[r2SCAN+U] Mg3Fe2O7 (space group Cmc21), (100) surface, ending in MgO over O, from the bulk band edges: electron affinity χ = 4.63 eV
[DFT (r2SCAN)] YMoN3 (space group C2/c), (001) surface, ending in N over 2 N, from the bulk band edges: electron affinity χ = 3.78 eV
[hybrid DFT (HSE06)] (0 1 0) potassium plumbite surface (space group P-1, No. 2), Pb termination above K, from the bulk band edges: electron affinity χ = 1.22 eV
[hybrid DFT (HSE06)] (0 1 0) Al(OH)2I·2H2O surface (space group C2/c, No. 15), 2 H termination above 2 O, from the bulk band edges: electron affinity χ = 1.33 eV
[DFT (r2SCAN)] CaMg3(CO3)4 (space group R32), (10-11) surface, ending in O over O and C, from the bulk band edges: electron affinity χ = 1.35 eV
[hybrid DFT (HSE06)] (2 1 0) In3AlAs4 surface (space group P-43m, No. 215), As termination above InAl, from the bulk band edges: electron affinity χ = 4.10 eV
[DFT (r2SCAN)] (0 1 0) calcium pyrotantalate surface (space group C2/m, No. 12), Ca termination above 2 O, from the bulk band edges: electron affinity χ = 1.09 eV
[hybrid DFT (HSE06)] (1 1 0) weberite calcium pyroantimonate surface, a half layer of O termination above O and 2 O, from the bulk band edges: electron affinity χ = 4.21 eV